Calculated properties

Q: What does r2SCAN+rVV10 give for a shorted capacitor of polar (Pca21) Hf0.5Zr0.5O2 (111) between Pt(111) electrodes (6 cation planes thick, ordered alloy, fcc Pt strained to fit the film, abrupt single-domain model, polarization counted from cubic fluorite, with 1 O added for each outermost cation at its top interface, polarized toward the top interface) (remark: the same calculation in HSE06 missed its lab check; an electrode reconstructed)?
A: The conduction-band offset from the electrode Fermi level (P away from the interface) is 2.61 eV, the electron SBH at the interface on the head side of the polarization vector is 3.36 eV, the φBp at the interface where P points from the electrode into the film is 2.01 eV and the EF − EV at the interface that the polarisation points towards is 1.26 eV.